Simulation summary

1. diffusion of the pair of substitutional Ag and a vacancy on Al sites along the coincidence interface of Al3Sc(111) with O-terminated α-quartz SiO2(0001), domain-matched at 3:4 surface unit cells, 30° twist, SiO2 carrying strains of 1.7% and 1.7%: PBEsol (remark: the same calculation in r2SCAN missed its lab check; an idealized interface; a lower structure may exist) migration energy along [10-1] 1.75 eV, migration energy along [-12-1] 1.75 eV, lowest-direction migration energy relative to bulk 0.61 eV, migration barrier in the easiest direction minus the bulk's, plus the segregation energy -0.94 eV
2. an N dangling bond (backed by three Ga) with added F near the interface of SiO2 on the polar faces of GaN, 1.1 Å into the GaN from interface 2, the N face, (000-1), of GaN against SiO2: HSE06 (remark: one site in one model; the site was built around H, so may be tight; a lower structure may be missing; the passivant doesn't stay bonded at the defect; the defect moves or rebonds away from this site; not checked against measurements) energy to release F into an interstitial site 4.9 Å into GaN, Fermi level mid-gap in GaN 1.45 eV, Eb (positive = bound) vs. F_i at 4.9 Å depth in GaN, EF = E_CBM of GaN 1.00 eV
3. B-O cleavage by aqueous H2PO4⁻ etchant in a B(OH)F-OSi(OH)3 cluster model of BSG (borosilicate glass), with 3 extra explicit water molecules and 1 M etchant, via an associative route: LC-ωPBE-D3(BJ)/SMD//B3LYP-D4 (remark: this method missed its lab check; no saddle was found, so a constrained structure stands in for it) relative Gibbs energy of TS1 (B-O formation, 25 °C, separated reactants taken as zero) 12.4 kJ mol⁻¹
4. ordered Hf0.5Zr0.5O2 (Pc, no. 7), La(Zr)–C(O) complex, polar orthorhombic phase, Hf and Zr in alternate (001) planes, charge +1, at a 4-fold site of O, C1 symmetry, local vibrational mode: the only one: RPBE at r2SCAN's lattice (remark: its lab check passed, but had no case like this; the structure may be metastable in r2SCAN) ω_harm 852 cm-1
5. bare Ir(111), ordered monolayer of the thiol C11H25NS (R-SH → RS* + ½ H2, R = 11-aminoundecyl), 3.93 molecules per nm², 1 per cell: BEEF-vdW on rev-vdW-DF2 geometries (remark: not checked against measurements) φ (uncoated substrate) 5.72 eV
6. non-crystalline Ga-Zn oxide of metal composition Ga:Zn = 1:2, hydroxyl's O at interstitial H (charge +1): LAK on r2SCAN geometries (remark: such values missed their lab check; a learned potential made the glass; most sites include a lasting rearrangement of the glass) ¹⁷O NMR quadrupolar coupling magnitude abs(C_Q), averaged over 27 sites 5.86 MHz, unsigned ¹⁷O QCC (C_Q), min. over 27 sites 4.25 MHz, upper end of the range of ¹⁷O C_Q magnitudes across 27 sites 7.15 MHz, 1σ scatter of absolute ¹⁷O C_Q values over 27 sites 0.82 MHz, mean abs(C_Q) of ¹⁷O bonded to 1 Ga and 1 Zn (7 sites) 6.09 MHz, mean abs(C_Q) of ¹⁷O bonded to 1 Ga and 2 Zn (6 sites) 5.22 MHz
7. GeCl(OCH3)3 + CH3OH → Ge(OCH3)4 + HCl (gas-phase protonolysis): ωB97X-D3(BJ) ΔS of reaction at 1 bar and 298 K -18.0 J/(mol K), change in zero-point energy on reaction -10.4 kJ mol⁻¹
8. o-hafnium(IV) oxide (Pca21, no. 29), Ta(Hf)–Sc(Hf) complex, charge -1, spin 1/2, about C1 symmetry, nucleus: Hf with 7 O at 2.01 to 2.25 Å, 3.9 Å from the atom with the most spin: r2SCAN on HSE06 geometries (remark: hardly checked against measurements for such a metal; the electron may be partly the host's own; the isotropic part lacks core polarization) ¹⁷⁷Hf isotropic hyperfine parameter a_iso 7.56 MHz, ¹⁷⁷Hf dipolar HFC A_dip (A∥ = A_iso + 2A_dip) 0.49 MHz